| compound | symmetry | system | experimental value | theory | remark | result |
|---|---|---|---|---|---|---|
| monoclinic ZnHg2Te3 | C2 | point defect Cd_Hg, 1 out of 8 | - | DFT-r2SCAN | - | computed maximum gap around the Fermi energy 0.765 eV; computed HOMO-LUMO gap 0.765 eV |
| TiWCS | P-6m2 | Br substituting for S (next to 6 W), 1 in 8 | - | DFT-PBEsol | - | substitutional energy 1.8 eV |
| tetragonal Ni2LaGe2 (100) | I4/mmm | d_slab = 8.3 Å | - | DFT-PBEsol | doubtful | density of electronic states g(E) within roughly 0.2 eV on either side of the Fermi level 0.680 states/eV per atom |
| rhombohedral ordered Hf0.5Zr0.5 | R-3m | - | - | DFT-PBE | - | θD from the mean sound velocity 233.0 K |
| trigonal Sn2S2SeTe | P3m1 | point defect Sb_Te, 1 in every 4, with -2% equibiaxial strain parallel to (0001) in the ordered crystal's frame | - | PET-OMat-S (machine-learned potential) | doubtful: it includes the strain energy of another functional's geometry | substitutional energy -0.1 eV |
| pyrite-type PdSb2 (001) | - | d_slab = 12.9 Å | - | AM05 | - | density of electronic states g(E) within roughly 0.2 eV on either side of the Fermi level 0.312 states/eV per atom |
| CdZn2Se3 | P63mc | (10-10) surface, 7.1 Å film | - | DFT-PBE | - | EA 4.0 eV |
| wurtzite MgO (10-10) | P6_3mc | d_slab = 8.6 Å | MgO (Fm-3m): electron affinity 1 eV | DFT-PBE | - | EA 2.6 eV |
| rhombohedral ordered In0.5Al0.5P (11-20) | R3m | d_slab = 8.0 Å | - | DFT-r2SCAN | - | mean nearest-neighbour distance 2.404 Å; extent of the slab's atomic coordinates along the surface normal 6.837 Å; minimum interatomic distance 2.308 Å |
| monoclinic WMn3Co4P4 | Pm | - | - | MACE-MPA-0 (machine-learned potential) | - | bulk elastic modulus 142 GPa |
| tetragonal Ga2SbBi (110) | I-42d | d_slab = 8.9 Å | - | DFT-PBE | - | ionisation energy 4.3 eV |
| rhombohedral Ag (0001) | R-3m | d_slab = 14.6 Å | - | SCC-DFTB (tight binding) | - | density of electronic states g(E) within roughly 0.2 eV on either side of the Fermi level 0.359 states/eV per atom |
| trigonal SnHfS4 | P-3m1 | point defect v_Hf^{0}, 24-atom host supercell | - | PBE+D3(BJ) | doubtful: the moment doesn't fit the electron count, so bands are partly filled on this k-mesh | net μ_spin per cell 1.875 Bohr magnetons; largest local magnetic moment (spin contribution) 0.275 Bohr magnetons |
| A15 Mo3Ge | Pm-3n | Ga substituting for Ge, 25% Ga | - | DFT-PBE | - | density of electronic states g(E) within roughly 0.4 eV on either side of the Fermi level 0.514 states/eV per atom |
| cubic BAs (110) | F-43m | d_slab = 11.8 Å | - | DFT-PBE | - | EA 4.9 eV |
| orthorhombic Sn3Sb2As | Immm | - | - | DFT-PBE | - | formation energy 0.0 eV/atom |